Calculated properties

Crystal; Symmetry; Case; Method; Heat of formation [eV per atom]; observed
KI₃; R3̄m; -; PBE; -0.8; KI3 (phase not stated): formation enthalpy -328 kJ/mol (298 K)
LiAl(CN₂)₂; C2/m; -; r2SCAN; -0.6; -
SmMnO3; P63cm; -; HSE06; -2.8; -
GdNi2Al3; P6/mmm; -; r2SCAN; -0.6; -
Ti₃O; P6/mmm; -; PBEsol; -1.4; -
K2Hg5; P4/mbm; -; r2SCAN; -0.2; -
Mn₅Co₇Si₄; P4̄3m; -; PBE; -0.4; -
BiCrO₄; I4₁/a; -; r2SCAN+U; -1.6; -
layered hexagonal MgMoN₂; -; -; PBE; -0.9; -
YRu₄Sn₆; I4̄2m; -; r2SCAN; -0.3; -
ZrNbAs; P4/nmm; -; r2SCAN; -0.9; -
ErHTe; P6₃/mmc; -; PBE; -1.1; -
K₂MoO₄; Fd3̄m; -; HSE06; -2.1; K2MoO4 (C2/m): formation enthalpy -1498.7 kJ/mol (298 K)
OsIrB₂; P6̄m2; -; r2SCAN; -0.2; -
W₃P; Pm3̄n; nonmagnetic calculation; r2SCAN; 0.2; -
LaMoO₄Cl; Pc; -; r2SCAN; -2.8; -